1. Mg2Ni4AsP3 (space group Amm2), +5.4% shear deformation between [100] and [001]: PBEsol+DMFT largest long-lived d-shell local moment in the paramagnetic state 0.051 Bohr magnetons, largest instantaneous d-shell moment m_inst 0.956 Bohr magnetons, quasiparticle mass enhancement 1.184
2. YNi2Zn4 (space group I4/mmm): PBEsol+DMFT largest long-lived d-shell local moment in the paramagnetic state 0.096 Bohr magnetons, largest instantaneous d-shell moment m_inst 0.969 Bohr magnetons, quasiparticle mass enhancement 1.300
3. B2 RuAl (space group Pm-3m), -1% biaxial strain in the (110) plane: PBEsol+DMFT largest long-lived d-shell local moment in the paramagnetic state 0.109 Bohr magnetons, largest instantaneous d-shell moment m_inst 1.401 Bohr magnetons, quasiparticle mass enhancement 1.200
4. Lu2Ni2Te (space group P-6m2): PBEsol+DMFT largest long-lived d-shell local moment in the paramagnetic state 0.101 Bohr magnetons, largest instantaneous d-shell moment m_inst 1.009 Bohr magnetons, quasiparticle mass enhancement 1.241
5. CuSnF6 (space group P-1), uniaxial [010] strain of -4.5%, laterally clamped: PBEsol+DMFT largest long-lived d-shell local moment in the paramagnetic state 0.969 Bohr magnetons, largest instantaneous d-shell moment m_inst 0.987 Bohr magnetons
6. NiC2N2SeS (space group Cm), +1.5% uniaxial strain along [010]: PBEsol+DMFT largest long-lived d-shell local moment in the paramagnetic state 1.755 Bohr magnetons, largest instantaneous d-shell moment m_inst 1.839 Bohr magnetons
7. TaW2Mo (space group Immm), at 16 GPa: PBEsol+DMFT largest long-lived d-shell local moment in the paramagnetic state 0.000 Bohr magnetons, largest instantaneous d-shell moment m_inst 1.702 Bohr magnetons, quasiparticle mass enhancement 1.018
8. Nb4InC2P (space group P-6m2): PBEsol+DMFT largest long-lived d-shell local moment in the paramagnetic state 0.089 Bohr magnetons, largest instantaneous d-shell moment m_inst 1.700 Bohr magnetons, quasiparticle mass enhancement 1.077